Compound	Symmetry	Case	Functional	Remark	Result
two GaSe-type AlTe layers stacked antiparallel in the AbbA BaaB sequence	-	registry given bottom first, anions in caps	HSE06 on r2SCAN+rVV10 geometries	not checked against measurements	E_VBM relative to the top-surface vacuum level, at k = Γ + 0.12(K − Γ) -5.476 eV; VBM weight on layer 1 from the bottom 50 %; VBM weight on layer 2 from the bottom 50 %; CBM energy at the M point referenced to the top-surface vacuum level -3.487 eV; layer-projected weight of the conduction band minimum (CBM) on layer 1 from the bottom 50 %; layer-projected weight of the conduction band minimum (CBM) on layer 2 from the bottom 50 %
hydroxylated (101) face of α-cristobalite SiO₂ with 4.9 OH nm⁻² present as single silanols	-	band of the bend of OH bonded to Ge (one mode per cell) at the reacting site before the step Ge-O-H* + Hf(NMe2)4 → Ge-O-Hf(NMe2)3* + HNMe2 (earlier: GeCl4 binds at O-H and loses Cl as HCl, then H2O replaces the grafted group's Cl with OH, releasing HCl (three times)), lateral cell size 1.6 nm²	GGA-PBEsol	such values missed their lab check in r2SCAN+rVV10	harmonic frequency 1339 1/cm
monoclinic HfO₂	P2₁/c	P_O defect, 4e site, 3 Hf + 1 O neighbors, mean distance 2.19 Å	DD-RSH-CAM	-	closest phosphorus–oxygen distance, charge state +7 1.51 angstrom; displacement of P from the lattice site in charge state +7 2.49 angstrom
an O vacancy near the interface of HfSiO4 on Si(001)	-	7.4 Å into the amorphous HfSiO4 from interface 2, the lower (001) face of Si against HfSiO4, at a site bonded to 1 Hf + 1 Si	HISS	one site in one model; shallow levels aren't counted; a lower structure may be missing	thermodynamically stable charge state with the Fermi level at the Si valence band maximum 2 e; thermodynamically stable charge state for E_F at the Si CBM 0.00 e